Computed values

We ran PET-OMat-S (machine-learned potential) on KLaSnNbO6 (space group F-43m, cubic) (at a pressure of 2.5 GPa) and found that its volume is 13.6 Å^3/atom.

When CsPbIClBr (space group Pmmm) is calculated with r²SCAN+D3(BJ) (remark: doubtful: it includes the strain energy of another functional's geometry), the E_form is -1.60 eV per atom.